{"compound": "KSc3VP4", "space_group": "P-43m", "system": "+1.2% biaxial strain in the (001) plane", "method": "DFT (LDA)", "density [g/cc]": 2.475, "average nearest-neighbor distance [Å]": 2.466, "minimum first-shell distance around Sc [Å]": 2.566, "largest Sc–ligand distance in the first coordination shell [Å]": 2.570, "out-of-plane strain normal to (001) [%]": -1.544}
{"compound": "ZnCoTe2", "space_group": "No. 166", "method": "DFT-PBEsol", "density [g/cc]": 7.833, "average nearest-neighbor distance [Å]": 2.646, "length of lattice vector a [Å]": 3.784, "c-axis length [Å]": 19.46, "mean bond length between the Co site and its 6 nearest neighbours [Å]": 2.562}
{"compound": "AlYO3", "space_group": "No. 155", "method": "DFT-PBE", "density [g/cc]": 4.677, "average nearest-neighbor distance [Å]": 2.025, "length of lattice vector a [Å]": 5.377, "c-axis length [Å]": 13.94, "mean bond length between the Y site and its 6 nearest neighbours [Å]": 2.278, "expt.": "AlYO3 (orthorhombic, Pnma): density 5.35 g/cm³ (single crystal, undoped)"}
{"compound": "Zr4S5Se3", "space_group": "No. 8", "method": "DFT-PBEsol", "density [g/cc]": 4.473, "average nearest-neighbor distance [Å]": 2.579, "length of lattice vector a [Å]": 12.71, "b lattice parameter [Å]": 7.355, "c-axis length [Å]": 7.396, "conventional unit-cell parameter β [°]": 125.0}
{"compound": "Hf7NbC4", "space_group": "R3m", "method": "DFT-PBE", "density [g/cc]": 11.78, "average nearest-neighbor distance [Å]": 2.235, "length of lattice vector a [Å]": 6.515, "c-axis length [Å]": 16.00, "mean bond length between the Hf site and its 3 nearest neighbours [Å]": 2.271}
{"compound": "Sr2ZrHfO6", "space_group": "Pmm2", "method": "DFT-PBE", "density [g/cc]": 6.234, "average nearest-neighbor distance [Å]": 2.192, "length of lattice vector a [Å]": 4.150, "b lattice parameter [Å]": 8.304, "c-axis length [Å]": 4.181, "mean bond length between the Hf site and its 5 nearest neighbours [Å]": 2.065}
{"compound": "Hf2SrSnO6", "space_group": "No. 123", "method": "DFT-PBEsol", "density [g/cc]": 7.865, "average nearest-neighbor distance [Å]": 2.224, "length of lattice vector a [Å]": 4.113, "c-axis length [Å]": 8.230, "mean bond length between the Sn site and its 12 nearest neighbours [Å]": 2.928}
{"compound": "TiZr2N3", "space_group": "No. 12", "method": "DFT-PBEsol", "density [g/cc]": 6.865, "average nearest-neighbor distance [Å]": 2.206}
{"compound": "AlMn2V", "space_group": "No. 131", "method": "DFT-PBE", "remark": "doubtful", "density [g/cc]": 6.328, "average nearest-neighbor distance [Å]": 2.498, "length of lattice vector a [Å]": 5.831, "c-axis length [Å]": 5.797}
{"compound": "TaAlPb2O6", "space_group": "No. 123", "method": "DFT-PBEsol", "density [g/cc]": 9.804, "average nearest-neighbor distance [Å]": 2.083, "length of lattice vector a [Å]": 3.946, "c-axis length [Å]": 7.815, "mean bond length between the Pb site and its 12 nearest neighbours [Å]": 2.788}
{"compound": "AlSb", "space_group": "No. 63", "method": "DFT (r2SCAN)", "density [g/cc]": 4.949, "average nearest-neighbor distance [Å]": 2.739, "length of lattice vector a [Å]": 5.463, "b lattice parameter [Å]": 6.850, "c-axis length [Å]": 5.336, "smallest separation between any aluminum atom and another atom [Å]": 2.739, "expt.": "AlSb (F-43m): density 4218 kg/m³ (298 K)"}
{"compound": "TiTe2", "space_group": "Fd-3m", "method": "DFT-PBEsol", "density [g/cc]": 6.399, "average nearest-neighbor distance [Å]": 2.749, "length of lattice vector a [Å]": 10.80, "mean bond length between the Ti site and its 6 nearest neighbours [Å]": 2.749, "expt.": "TiTe2 (P-3m1): density 6.28 g/cm³"}
{"compound": "Bi2NiMn", "space_group": "No. 164", "method": "DFT-PBE", "density [g/cc]": 10.16, "average nearest-neighbor distance [Å]": 2.741, "length of lattice vector a [Å]": 4.314, "c-axis length [Å]": 5.390, "mean bond length between the Bi site and its 6 nearest neighbours [Å]": 2.833}
{"compound": "Nb3Ta2As5", "space_group": "No. 166", "method": "DFT (r2SCAN)", "density [g/cc]": 9.226, "average nearest-neighbor distance [Å]": 2.592, "length of lattice vector a [Å]": 3.736, "c-axis length [Å]": 45.34, "mean bond length between the As site and its 6 nearest neighbours [Å]": 2.636}
{"compound": "calcite-type InBO3", "method": "DFT-PBE", "density [g/cc]": 5.294, "average nearest-neighbor distance [Å]": 1.550, "length of lattice vector a [Å]": 4.896, "c-axis length [Å]": 15.74, "mean bond length between the In site and its 6 nearest neighbours [Å]": 2.201, "expt.": "a = 4.823, c = 15.456 Å (calcite type)"}
{"compound": "NbScO4", "space_group": "No. 4", "method": "DFT-PBEsol", "density [g/cc]": 5.192, "average nearest-neighbor distance [Å]": 2.000, "length of lattice vector a [Å]": 5.005, "b lattice parameter [Å]": 5.046, "c-axis length [Å]": 5.193, "conventional unit-cell parameter β [°]": 100.1}